Simulation summary

Zn2IrSc (Pmmn, No. 59) by r2SCAN -> stiffness coefficient c11 245 GPa, stiffness coefficient c12 117 GPa, stiffness coefficient c13 84.2 GPa, stiffness coefficient c22 196 GPa, stiffness coefficient c23 106 GPa, stiffness coefficient c33 184 GPa
Ba2Ni(PO4)2 (P21/c) by r²SCAN+U shifted to the HSE06 gap -> direct absorption onset at α = 1 μm⁻¹ 5.61 eV, computed absorption threshold measured from the band-gap energy 0.01 eV, direct absorption onset at α = 10 μm⁻¹ 6.90 eV, optical absorption coefficient for vertical transitions at a wavelength of 589 nm 0.00 per μm, ideal solar cell efficiency η (thickness L = 0.5 μm, direct absorption) 0.0 %
AuRb2Sb (Cmcm, No. 63) by r²SCAN+rVV10 -> average QTAIM atomic volume of Rb 30.9 Å³, average QTAIM atomic volume of Au 36.8 Å³, average QTAIM atomic volume of Sb 47.6 Å³
Na2Ge(OH)6 (R-3) by r²SCAN+rVV10 -> me* (DOS) 0.42 m_0, Nc at 300 K 6.8e+18 per cm³, energy difference between the first and second conduction bands 3.53 eV, hole eff. mass 7.7 m_0, density of states effective mass of holes 17 m_0, effective density of states in the valence band at 300 K 1.7e+21 per cm³
Pt15Pd4Ir (P4/mmm, No. 123) by r2SCAN -> Ir local moment 0.30 Bohr magnetons
AgGe2SiAs4 (Fmm2, No. 42) by r2SCAN (remark: metallic, and in good metals electrons carry most of the heat) -> bulk-to-shear modulus ratio 2.30, longitudinal speed of sound 4.24 km s⁻¹, shear-wave speed cs 2.23 km s⁻¹, mean sound speed 2.49 km s⁻¹, θ_Debye 259 K, minimum lattice thermal conductivity κ_min 0.59 W/(m·K)
Bi2AuSr4Sb2 (C2/m, No. 12) by r²SCAN+rVV10 (remark: metallic, and in good metals electrons carry most of the heat) -> bulk-to-shear modulus ratio 2.63, longitudinal speed of sound 2.86 km s⁻¹, shear-wave speed cs 1.44 km s⁻¹, mean sound speed 1.61 km s⁻¹, θ_Debye 147 K, minimum lattice thermal conductivity κ_min 0.30 W/(m·K)
C15H14O5S (P-1, No. 2) by r²SCAN+rVV10 -> principal component of the electric field gradient at the sulfur site 8.46 ×10²¹ V/m², S-site field-gradient asymmetry parameter 0.20, S NQCC (absolute value) 14.2 MHz, highest NQR transition frequency for S 7.15 MHz